HISS gives interstitial O near the interface of amorphous Al2O3 on bixbyite In2O3(001) (1.9 Å into the amorphous Al2O3 from interface 2, bonded to 2 Al + 1 In at charge +2, bonded to 4 Al at charge -2) (remark: one site in one model; shallow levels aren't counted; the defect moves or rebonds away from this site; its depth differs with its charge; a lower state of another sort isn't counted) a q_stable (E_F = E_VBM of bixbyite In2O3) of 2 e and a stable charge state with the Fermi level at the conduction band minimum of bixbyite In2O3 of -2 e.